Calculated properties

[r²SCAN on HSE06 geometries] 4H-SiC in #186, Ru interstitial defect (Ru_i), 4H polytype, charge +1, spin 1/2, about Cs symmetry, nucleus: Si with 4 C at 1.84 to 1.88 Å, 4.01 Å from the atom with the most spin (remark: the isotropic part lacks core polarization): ²⁹Si isotropic hyperfine coupling constant = -69.9 MHz, anisotropic part b of the silicon-29 hyperfine interaction (where A∥ = a + 2b) = -6.02 MHz
[rev-vdW-DF2 with HSE06 band edges] ordered Mg0.75Cd0.25Te in #215, Li interstitial defect (Li_i), ordered compound, μi set to the pure elements (remark: a lower state may be missing; not checked against measurements): midgap formation energy = -0.95 eV, stable charge state q at midgap EF = 1 e
[r2SCAN meta-GGA] IrSi in #62, Cd substitutional on Si (CdSi): Cd Bader charge = 0.46 e, magnetic moment on the Cd atom = 0 μB, relaxation volume = 7.8 Å3, nearest Cd–Ir separation = 2.66 angstrom, nearest Cd–Si separation = 2.76 angstrom
[RPBE//r²SCAN+rVV10] 5-fold site on the ScF3(100) surface, ligand transfer F* + GaCl3 → Cl* + GaFCl2, which hands Cl to a top Sc atom (originally bonded to 5 F), A = 1.62 nm² per surface cell (remark: not checked against measurements): ΔE_ads before reaction (negative if bound) = -0.46 eV, net reaction energy including product desorption, relative to the separated reactants = 0.65 eV
[r²SCAN+rVV10//rev-vdW-DF2] dissociation of adsorbed POF3 into adsorbed PF3 and O on Rh(100) (remark: the same calculation in rev-vdW-DF2 missed its lab check): forward barrier Ea,fwd, referenced to the adsorbed reactant = 0.22 eV, transition-state energy referenced to the vapour-phase reactant = -0.84 eV
[r2SCAN meta-GGA] amorphous InGaZnO_x (In/Ga/Zn molar ratio 3/1/1), O atom (neighbours Ga at 1.87 Å (which has 5 O), Zn at 1.91 Å (4 O), In at 2.07 Å (6 O); 2.4 Å from the defect) at an O vacancy holding one H (charge +1; as H on metal; the missing O was bonded to 1 In and 2 Ga; nearest metals Ga at 1.9 Å, Ga at 2.2 Å, In at 2.8 Å, In at 3.4 Å and In at 3.5 Å) (remark: such values missed their lab check; a learned potential made the glass; the sign means little, as η is near 1): ¹⁷O C_Q = 3.78 MHz, quadrupole asymmetry parameter η = 0.84
[HSE06-D3(BJ)//r²SCAN+rVV10] hydroxylated m-HfO2(-111) (2.3 terminal OH nm⁻², 2.3 bridging OH nm⁻²), reaction O-H* + SiH2Me2 → O-SiHMe2* + H2 (first ligand exchange), lateral cell size 1.31 nm² (remark: not checked against measurements; other bonds change too): energy of the separated products relative to the separated reactants = -0.62 eV, net energy change for adsorption plus surface reaction, starting from separated reactants and excluding product desorption = -0.78 eV, energy of desorption of the volatile reaction product = 0.15 eV
[r²SCAN+rVV10] one Al adatom on the Se-terminated face of free-standing Janus MoSSe monolayer (2H phase) (remark: depends on the cell's size; not checked against measurements): binding energy of the free neutral atom to the sheet (positive if bound) = 1.25 eV
[PBE0-D3(BJ)//ωB97X-D3(BJ)] the gas-phase dissociative electron attachment e⁻ + TiH(iPr)3 → TiH(iPr)2 + iPr⁻ (remark: not checked against measurements): thermodynamic threshold energy at 0 K = 2.58 eV
[r2SCAN meta-GGA] ordered Hf0.5Zr0.5O2 in #7, pair made of an O vacancy and a C substitutional on O (VO–CO), polar orthorhombic phase, alternating Hf and Zr (001) planes, +3 charge state, 3-fold coordinated O site, C1 symmetry: C–O bond length at the defect = 1.406 angstrom, net spin magnetic moment = 1 μB
[DD-PBE0 on HSE06 geometries] GaN, Rh substitutional on Ga (RhGa), charge +1, spin 1/2, about C1 symmetry, nucleus: Ga with 4 N at 1.93 to 1.98 Å, 3.25 Å from the atom with the most spin: e²qQ/h for ⁶⁹Ga = 12.7 MHz, spin-up minus spin-down electron count in the atom's Voronoi cell = 0.007 electrons
[ωB97X-D3(BJ)] transition state of the gas-phase ligand exchange Nb((CH3)3CN)(N(CH3)2)3 + SiH2I2 → Nb((CH3)3CN)(N(CH3)2)2I + SiH2IN(CH3)2, singlet PES, step 2/2: interatomic distance R(Nb-N) for the bond cleaved during the reaction = 2.30 angstrom, Mayer bond order for the niobium–nitrogen bond that undergoes cleavage in the reaction = 0.38, interatomic distance R(Si-I) for the bond cleaved during the reaction = 2.66 angstrom, Mayer bond order for the silicon–iodine bond that undergoes cleavage in the reaction = 0.67, Nb–I distance (bond formed in the reaction) = 2.87 angstrom, Mayer bond order of the new Nb–I bond made by the reaction = 0.62
[RPBE//r²SCAN+rVV10] α-cristobalite SiO2(101) surface with 4.9 single silanol groups/nm², reaction O-H* + LaCp3 → O-La(C5H5)2* + CpH (first ligand exchange), lateral cell size 1.63 nm² (remark: r2SCAN+rVV10 missed its lab check on barriers): intrinsic activation energy (adsorbed state to transition state) = 0.73 eV, E(TS) − E(separated reactants) = 0.70 eV, reverse barrier from the adsorbed products = 0.59 eV
[ωB97M-V/C-PCM//B3LYP-D4] SiH2(GeH3)-GeH3 + H2O2 reaction in water (Si–Ge bond oxidation, cluster model of SiGe), stepwise oxidation mechanism, 2 additional explicit waters, etchant concentration 1 mol/L (remark: this method missed its lab check): relative Gibbs energy of the pre-reactive complex (25 °C, separated reactants as zero) = 38.2 kJ mol⁻¹, Gibbs free energy of the first transition state (Si-O bond formation and 2 H transfers) relative to the separated reactants at 25 °C = 122.7 kJ mol⁻¹, G(adduct intermediate) − G(separated reactants) at 25 °C = 124.4 kJ mol⁻¹, ΔG(TS2) vs. separated reactants (Ge–O forming, Si–Ge and O–O breaking, H transfer, 25 °C) = 135.3 kJ mol⁻¹, Gibbs free energy change from the separated reactants to the product complex at 25 °C = -388.4 kJ mol⁻¹
[r²SCAN+rVV10] HfSiO4 in the amorphous state, reaction Hf-O + CH3OH → Hf-OCH3 + H-O of one molecule with one Hf-O bond, product, typical 2.11 Å bond, attacked Hf [6 O], leaving O [1 Si, 2 Hf, 92° and 135° to the bond] (remark: a learned potential made the glass; other bonds change too; the attacked bond doesn't fully break): net charge on the attacked Hf by Bader partitioning = 2.66 e, atoms-in-molecules (AIM) net charge of the leaving oxygen = -1.44 e, atoms-in-molecules (AIM) net charge of the molecule's oxygen = -1.26 e, atoms-in-molecules (AIM) net charge of the transferred hydrogen = 0.64 e
[HSE06 hybrid DFT] interstitial O near the interface of orthorhombic Hf0.5Zr0.5O2(100) on amorphous SiO2, 0.2 Å into the orthorhombic Hf0.5Zr0.5O2 from interface 1, bonded to 1 Hf + 2 Zr at charge +1, bonded to 1 Hf + 2 Zr at charge -2 (remark: one site in one model; the defect moves or rebonds away from this site; this method missed its lab check): (+1/0) charge transition level above the VBM of orthorhombic Hf0.5Zr0.5O2 = 1.80 eV, (+1/0) thermodynamic charge transition level referenced to the conduction-band minimum of orthorhombic Hf0.5Zr0.5O2, positive downward = 3.76 eV, +1/0 trap level above the valence band edge of amorphous SiO2 = 2.41 eV, CTL (+1/0) depth below the a-SiO2 CBM = 5.06 eV, (0/-2) charge transition level above the VBM of orthorhombic Hf0.5Zr0.5O2 = 1.98 eV, (0/-2) thermodynamic charge transition level referenced to the conduction-band minimum of orthorhombic Hf0.5Zr0.5O2, positive downward = 3.59 eV
[harmonic transition-state theory on optB88-vdW//rev-vdW-DF2] Ir(acac)(CO)2* = Ir(CO)2* + acac* on Ir(111) (O precoverage 7.4 nm⁻²), 1.61 nm² cell, acac: acetylacetonate (remark: the same calculation in rev-vdW-DF2 missed its lab check on clean surfaces' barriers; the barrier may be far too high, as the path may not begin at the reactant's lowest pose; DFT didn't follow the whole path; may be too fast, as any rise to the separated fragments isn't counted): base-10 logarithm of the forward reaction rate constant in s⁻¹ at 200 °C = -2.8, base-10 logarithm of the forward reaction rate constant in s⁻¹ at 300 °C = 0.0, base-10 logarithm of the forward reaction rate constant in s⁻¹ at 400 °C = 2.0, decadic logarithm of the reactive sticking coefficient at 300 °C in the absence of blocking by the layer = -2.8
[r²SCAN+rVV10 with HSE06 band edges] 1T-HfS2, Au interstitial defect (Au_i) (remark: a lower state may be missing; a charge may not be stable): ZPL energy for electron capture by the +2 charge state = 1.32 eV, relaxation energy for electron capture in charge state +2 = 0.35 eV, mean phonon energy ħω for electron capture at q = +2 = 28 meV, classical barrier for nonradiative electron capture in the +2 charge state = 0.67 eV, emission FWHM at 300 K for electron capture in charge state +2 = 0.33 eV
[r2SCAN meta-GGA] Al3Sc in #221, L12 structure, P = 8 GPa held constant, [111] uniaxial tension, other stresses relaxed, stress and strain zeroed at the hydrostatic state: volumetric strain at a tensile strain of 1% = 0.7 %, volumetric strain at a tensile strain of 2.5% = 1.7 %, volumetric strain at a tensile strain of 5% = 3.5 %, volumetric strain at a tensile strain of 7.5% = 5.4 %, volumetric strain at a tensile strain of 10% = 7.3 %, volumetric strain at a tensile strain of 12.5% = 9.4 %
[HISS + transition-state theory with r²SCAN prefactors] H interstitial in amorphous In-Ga-Mg-O (In:Ga:Mg = 1:1:1), average over samples (remark: a learned potential made the glass; the activation energy is too high, to judge by measurements on In-Ga-Zn oxides): activation energy of the defect's diffusivity at charge +1, 100 to 400 °C = 1.50 eV
[PBE0-D3(BJ)/SMD//B3LYP-D4] the aqueous cleavage of the Si-Si bond of SiF2-Si on an edge of a ten-atom cage cut from silicon and capped with H, as on a (100) face (a cluster model of silicon) by water (helped by NH3), 3 further explicit waters, etchant at 1 mol/L, associative path (remark: this method missed its lab check): activation free energy at 25 °C (largest rise from the reactants or any earlier minimum) = 38.0 kJ mol⁻¹, log10 k (Eyring, per bond, k in s⁻¹, 25 °C, 1 M etchant) = 6.1
[HSE06 on r²SCAN geometries] amorphous InGaZnO_x (In/Ga/Zn molar ratio 2/1/3), O atom (bonded to 2 Ga and 2 Zn; 2.29 Å from the defect) at an O vacancy (charge +2; the missing O was bonded to 2 Ga and 2 Zn; nearest metals Ga at 2.1 Å, Zn at 2.2 Å, Zn at 2.4 Å, Ga at 2.4 Å and Zn at 3.2 Å) (remark: such values missed their lab check; a learned potential made the glass): ¹⁷O C_Q = -3.43 MHz
[BEEF-vdW on rev-vdW-DF2 geometries] bare Ti(0001), ordered monolayer of the phosphonic acid C12H27O3P (R-PO(OH)2 → RPO3H* + ½ H2, R = dodecyl), 3.85 molecules per nm², 2 per cell (remark: this kind of calculation missed its lab check; r2SCAN+rVV10's magnetism here may be an artefact; such changes were mostly too negative; a packing that reacted further is lower, so the layer may not last; without spin, though the layer may be magnetic): overlayer-induced change in work function ΔW = -1.98 eV
[r²SCAN (VASP)] AlN in #216, N-site O at the (111) ISF, charge state +1: net atomic charge of O from Bader analysis, site nearest the fault plane = -1.7 e, closest oxygen–aluminum contact at the position nearest the plane of the fault = 1.943 angstrom, off-center displacement of O at the site closest to the fault plane = 0.01 angstrom, Bader charge of O far from the fault = -1.7 e, minimum O–Al distance far from the fault plane = 1.955 angstrom, off-center displacement of O far from the fault = 0.00 angstrom
[HSE06 on r²SCAN geometries] amorphous InGaZnO_x (In/Ga/Zn molar ratio 5/1/6), Zn atom (bonded to 4 O; 2.07 Å from the defect) at an O vacancy (charge 0; the missing O was bonded to 4 Zn; nearest metals Zn at 1.6 Å, Zn at 1.6 Å, Zn at 1.7 Å, Zn at 2.1 Å and Ga at 3.5 Å) (remark: such values missed their lab check; a learned potential made the glass): nuclear quadrupole coupling constant C_Q of ⁶⁷Zn = 31.7 MHz
[GGA-PBEsol] cluster of 4 Mg atoms on adsorbate-free Ge(100) in the p(2×2) buckled-dimer reconstruction, prior to any reaction with the substrate (remark: the same calculation in r2SCAN+rVV10 missed its lab check; an atom lies within the surface; may include a change of the surface itself; the flat form isn't level): E_upright/heaped − E_flat = 0.98 eV
[r²SCAN with half a core hole] Ga2O3 in the amorphous state, O atom (neighbours Ga at 1.87 Å (which has 5 O), Ga at 1.90 Å (4 O), Ga at 1.93 Å (5 O)), quenched, defect-free, sample ID 8, 1 eV broadening applied, energy calibrant: measured ZnO peak (remark: not checked against measurements; a learned potential made the glass): absolute height of the 1st of 3 peaks in the oxygen K-edge absorption spectrum = 1.31 Mb, O K-edge XAS intensity at the top of peak 2 of 3 (as a cross section) = 0.77 Mb, O K-edge XANES peak cross-section (peak 3 of 3) = 0.79 Mb
[r²SCAN-D4/SMD//B3LYP-D4] Si–Si bond rupture on H₂O attack in aqueous medium (silicon represented by the cluster SiH(SiH3)2–SiH3), microsolvated by 6 additional waters, in pure water, associative channel (remark: this method missed its lab check): relative Gibbs energy of the pre-reactive complex (25 °C, separated reactants as zero) = 22.4 kJ mol⁻¹, G(adduct intermediate) − G(separated reactants) at 25 °C = 97.7 kJ mol⁻¹, Gibbs free energy of TS2 (Si–Si cleavage and H transfer) relative to the separated reactants at 25 °C = 133.5 kJ mol⁻¹, Gibbs free energy change from the separated reactants to the product complex at 25 °C = -22.0 kJ mol⁻¹
[DFT-LDA] a (001) superlattice of perovskite BaTiO3 and BaSnO3, 1 and 1 cation planes in turn, stress-free, space group Amm2, pseudocubic axes a ≤ b (remark: the same calculation in r2SCAN+rVV10 missed its lab check): frequency of the soft mode polarized along a = 131 cm-1, soft-mode frequency along the b axis = 131 cm-1, wavenumber of the soft transverse optical phonon polarised along c = 146 cm-1, proportion of the ionic dielectric response along a arising from the soft phonon = 0.11, relative contribution of the soft mode to the lattice dielectric constant along b = 0.11, fractional soft-mode contribution to ε_ion along c = 0.24
[DFT-LDA] rock-salt MgO supercell with 3 of its 16 Mg atoms replaced by Be, minimum-energy configuration among those sampled, fully optimized, Cm symmetry, a ≤ b ≤ c in pseudocubic notation (remark: the same calculation in r2SCAN+rVV10 missed its lab check): relative contribution of the soft mode to the lattice dielectric constant along b = 0.13, fractional soft-mode contribution to ε_ion along c = 0.13
[PBEsol on rescaled r²SCAN geometries (VASP)] BP in #216, Tl solute atom at an B lattice site, coherent TB on (111),, rotation twin, charge state 0, relative to the same site in the bulk (remark: not checked against measurements): site energy E_site in hexagonal (ABA) stacking at a distance of 1.0 Å from the central plane of the fault in the anion-face direction = -0.226 eV, site energy at 1.6 Å from the fault center toward the cation face (cubic stacking) = -0.138 eV
[RPBE on rescaled r²SCAN geometries] an extra F atom in amorphous Ti47N33O20, in one cell, at the most stable site, with nearby atoms Ti 1.95, Ti 2.02, O 2.51 Å away, without zero-point energy (remark: not checked against measurements; a site's energy may be too low, if the glass itself settled; a most stable site has a host atom moved to another place, and a lower one may have been missed; a learned potential made the glass): solution energy per atom at the energetically most favourable site, relative to F2(g) = -4.14 eV